DFT results

| Formula | Space group | Functional | V/N [Å³/atom] |
|---|---|---|---|
| rhombohedral Cs$_4$MgAs$_2$ | R-3m | mBEEF | 50.2 |